Calculated properties

Calculations on Br incorporated on the Te sublattice in chalcopyrite CuInTe2 (1 out of 16) with DFT-HSE06 yield a theoretical maximum bandgap in the neighbourhood of the Fermi energy of 0.793 eV and a theoretical HOMO-LUMO gap of 0.000 eV. Measurements on undoped CuInTe2 (chalcopyrite, I-42d) find a band gap of 0.98 eV.
Calculations on a neutral I vacancy (next to 6 Sr) in SrCaNI [P-6m2] (32-atom cell) with DFT-HSE06 (remark: doubtful) yield a total spin magnetic moment of the cell of 0.500 μ_B and a maximum spin magnetic moment on a single atom of 0.009 μ_B.
Calculations on ScAlO3 perovskite with DFT-r2SCAN yield a bulk modulus B of 229 GPa. As measured, it has a bulk modulus of 232 GPa (orthorhombic perovskite, 298 K).
Calculations on Cr8C7P [C2, no. 5] with mBEEF (remark: doubtful: it includes the strain energy of another functional's geometry) yield a formation energy referenced to the Cmcm phases of CrP and CrC of 66.57 meV atom⁻¹.
Calculations on Nb5Se4 [I4/m, no. 87] with DFT-r2SCAN yield an electronic density of states near the Fermi level (within about 0.4 eV) of 0.517 states/eV per atom.
With DFT-PBEsol, we obtain for Fe incorporated on the Mn sublattice in Mn2CoPtNi2Al2 [P-4m2, no. 115] (1 out of 8) a cell parameter a of 3.845 Å, a c lattice constant of 6.589 Å, a mean distance between the dopant and its 12 nearest neighbours of 2.583 Å and a change in cell volume per atom of -0.297 %.
With DFT-r2SCAN, we obtain for the (11-20) Hf4ZnInC2 surface [P-6m2, no. 187] (4.9 Å thick film) a mean nearest-neighbor separation of 2.325 Å, a film thickness (nucleus to nucleus) of 3.210 Å and a shortest interatomic distance of 2.126 Å.
With DFT-r2SCAN, we obtain for the (10-10) K2MnGeF6 surface [R-3, no. 148] (3.5 Å thick film) a magnetic moment of 0.50 μ_B/atom.